Computed values

* Pt$_2$GeSi(100) surface (Pmn2$_1$), thickness t = 3.6 Å: DFT (PBE) DOS within ~0.2 eV of E$_F$ 0.504 states/eV per atom
* Ta$_2$O$_5$ (tantalum pentoxide) (Pmmn): r²SCAN+D3(BJ) (remark: doubtful: it includes the strain energy of another functional's geometry) formation energy from the elements -3.07 eV per atom [lab value: Ta2O5 (phase not stated): formation enthalpy = -2090 kJ/mol (298 K)]
* In3Al2PAs4 (Cm), (010) surface, 4.2 Å film: HSE03 theoretical direct gap E$_g$,dir 2.357 eV
* α-CsCl (Pm-3m), O substituting for Cl, 1 in 16: DFT (PBE) cell spin magnetic moment 1 μ_B
* SnSi$_2$CGe$_2$ (P3m1): PET-OMat-S (machine-learned potential) (remark: without LO-TO splitting) highest optical phonon frequency at Γ 704 cm^-1
* LiBiHfTiO6 (R3): DFT (LDA) average electron effective mass 0.81 m₀
* Zn3SSeTe (P3m1), neutral Zn vacancy (next to 1 S and 3 Se), 36-atom cell, from the pure elements: DFT (PBE) (remark: doubtful: it includes the strain energy of another functional's geometry) formation energy 2.71 eV
* zircon-type lutetium phosphate, neutral V$_{\mathrm{O}}$ defect, supercell of 36 atoms: DFT (PBEsol) average outward breathing displacement of the defect's nearest neighbours -0.169 Å, maximum host-atom displacement 0.177 Å
* TiCo6Si2Ge4 (P-6m2): LDA (VWN) DOS within ~0.4 eV of E$_F$ 0.735 states/eV per atom
* Mg$_2$Zn$_2$SeTe$_3$ (Pmm2): PET-OMAD-S+D3(BJ) (machine-learned potential) Hill shear modulus 16.08 GPa, Hill Young's modulus E$_H$ 43.38 GPa, highest zone-center phonon frequency of the computed cell 298.8 cm^-1
* cubic cadmium sulfide(110) surface (F$\bar{4}$3m), thickness t = 10.5 Å: DFT (PBEsol) ionization potential 6.01 eV [lab value: CdS (phase not stated): ionisation energy = 6.7 eV (single crystal, (110) face, 1x1 surface)]
* alpha-iron: DFT (r2SCAN) magnetic moment 2.66 μB/atom [lab value: saturation moment per atom = 2.2 μB (bcc)]
* InGaO$_3$ (R$\bar{3}$), neutral V$_{\mathrm{Ga}}$ defect, supercell of 40 atoms: DFT (PBE) theoretical width of the largest electronic gap close to E$_F$ 1.256 eV, theoretical energy of the lowest unoccupied state relative to the highest occupied state 0.000 eV [lab value: undoped InGaO3 (β-Ga2O3 type, C2/m): band gap = 3.3 eV (approximate)]
* Cd2SSe (P3m1): revTPSS (remark: doubtful: it includes the strain energy of another functional's geometry) formation energy from the elements -0.55 eV per atom
* B$_2$NP(11$\bar{2}$0) surface (R3m), thickness t = 7.2 Å: PW91 (remark: doubtful: it includes the strain energy of another functional's geometry) surface formation energy 0.56 J/m2
* SnSSe (P2$_1$/m): PBE+D3(BJ) average interlayer spacing 5.926 Å
* YLuN$_2$(110) surface (P4/mmm), thickness t = 4.7 Å: DFT (LDA) average nearest-neighbor distance 2.210 Å, slab thickness between the outermost nuclei 2.368 Å, shortest nearest-neighbor distance 2.149 Å
* Heusler FeCo2In (Fm-3m): DFT (PBE) magnetic moment 1.27 μB/atom
* GaAlN$_2$(100) surface (Pmn2$_1$), thickness t = 4.7 Å: PET-OMat-S (machine-learned potential) surface formation energy 2.02 J/m2
* LaAu (Cmcm), Zr$_{\mathrm{La}}$ defect, 1 in every 12 substituted: DFT (r2SCAN) lattice constant a 3.943 Å, unit-cell parameter b 11.47 Å, cell parameter along the c axis 4.773 Å, average nearest-neighbor distance at the 7-coordinate dopant site 2.999 Å, atomic volume change ΔΩ/Ω$_0$ -2.403 %
* HfZrSn$_2$S$_8$ (C222): MS2 (remark: doubtful: it includes the strain energy of another functional's geometry) ΔH$_{mix}$ relative to ZrSnS$_4$ (I$\bar{4}$m2) and HfSnS$_4$ (I$\bar{4}$m2) 0.083 meV/atom
* Cu3Si, (100) film, about 7 Å thick: DFT (PBE) DOS within ~0.2 eV of E$_F$ 0.261 states/eV per atom
* PdNi, (110) slab, ~9 Å thick ({100} of the parent cubic lattice): DFT (PBEsol) magnetic moment 0.56 μB/atom
* HfPd$_2$ (I4/mmm), neutral V$_{\mathrm{Hf}}$ defect, +2.4% biaxial (001) strain, 27-atom supercell, Pd-rich conditions: DFT (r2SCAN) (remark: doubtful: it includes the strain energy of another functional's geometry) formation energy 2.38 eV